Computed values

RPBE//rev-vdW-DF2 gives COOH on Co(0001) (remark: the same calculation in rev-vdW-DF2 missed its lab check) a formation energy E_f with respect to gaseous H2O, CH4 and H2 of 2.38 eV.

RPBE//rev-vdW-DF2 gives cyclo[C(C(C)2)CCC(CH3)(O)CHCH]/Ru(10-11) adsorption system (remark: the same calculation in rev-vdW-DF2 missed its lab check) a formation energy E_f with respect to gaseous CH4, H2O and H2 of 14.27 eV.

optB88-vdW//rev-vdW-DF2 predicts that atomic H adsorbed on Ir(111) precovered with 1.9 (MeCp) per nm² (1.61 nm² cell) (remark: the same calculation in rev-vdW-DF2 missed its lab check on clean surfaces) has an E_f [reference species: H2(g)] of -0.41 eV.

optB88-vdW//rev-vdW-DF2 predicts that the cyclic adsorbate cyclo[CH(O)CH2CHCHCHCH2CH2CH] on a Cu(111) slab (remark: the same calculation in rev-vdW-DF2 missed its lab check) has a formation energy E_f with respect to gaseous H2O, CH4 and H2 of 8.78 eV.

optB88-vdW//rev-vdW-DF2 predicts that the CH3CH2CH2C–NiSi(010) adsorption system (nickel/silicon surface termination, Miller indices in the b < a < c setting) (remark: the same calculation in rev-vdW-DF2 missed its lab check) has a formation energy relative to CH4(g) and H2(g) of 2.46 eV.

HSE06 (relaxed in HSE06) predicts that F_i in a-In-Ga-Zn-O (In:Ga:Zn = 1:4:1) (at a site where it rests at charge -1 as a fluoride ion, with F bonded to Ga at 1.91 Å, Ga at 2.09 Å, Fermi level at the conduction band minimum, against ½F2) (remark: a learned potential made the glass; not checked against measurements; one site in one model) has a defect formation energy, q = -1 of -3.51 eV.

HSE06 (relaxed in HSE06) gives fluorine substituting for oxygen in amorphous indium gallium zinc oxide (In:Ga:Zn = 2:1:3) (at an O site originally bonded to Ga at 1.89 Å, In at 2.09 Å, In at 2.19 Å, Fermi level at the conduction band minimum, against ½F2 and ½O2) (remark: a learned potential made the glass; not checked against measurements; one site in one model; may include the glass's own relaxation; includes a lasting rearrangement of the glass) a defect formation energy, q = +1 of -1.85 eV.

HISS gives a near-interface carbon interstitial in SiO2/4H-SiC(11-20) (4.7 Å into the amorphous SiO2 from interface 1, bonded to 2 O + 1 Si at charge +2, bonded to 1 O + 2 Si at charge -2, Fermi level at the VBM of 4H-SiC, against graphite) (remark: one site in one model; includes a wider rearrangement of the stack; the defect moves or rebonds away from this site; not converged with the cell's size; not checked against measurements) a formation energy (q = +1) of 3.76 eV.